First-principles data

CeRuAsO in #129
functional: r²SCAN
mean atomic volume: 17.2 Å³/atom

Pb3SnSSe3 in Pmm2
functional: r²SCAN
unit-cell parameter a: 4.291 Å
b lattice parameter: 6.110 Å
c: 8.723 Å

MgCd2Se3 in C2/m, (100) surface, 11.8 Å film
functional: LDA
valence band maximum below the vacuum level: 5.22 eV

ZnSn4 in #68
functional: PBEsol
formation energy: 0.03 eV/atom